r2SCAN with HSE06 band edges gives nitrogen replacing germanium in Ba2Ge (Pnma) (in the growth that favours it most) (remark: further charges may be stable) a formation energy with Fermi level in mid gap of 1.18 eV.

r2SCAN with HSE06 band edges predicts that Cl on O's site in tetragonal LaVO4 (I41/amd) (in the growth that favours it most) has a formation energy with Fermi level in mid gap of 1.03 eV.